With WC, we obtain for Ti$_{2}$Co$_{3}$Ga (R-3m) a density of states within about 0.2 eV of the Fermi energy of 0.991 states/eV per atom. With LDA, we obtain for ZrTi$_{2}$N (Cmmm) a density of states within about 0.2 eV of the Fermi energy of 0.445 states/eV per atom and a mean Fermi speed of 3.629 10⁵ m/s.